First-principles data

arsenopyrite-type iridium pernitride, substitutional beryllium impurity at the nitrogen site (site 1 of 2), substituted fraction x = 1/24 by HSE06 hybrid DFT → computed widest gap near the Fermi level 0.792 eV, computed gap between filled and empty levels 0.000 eV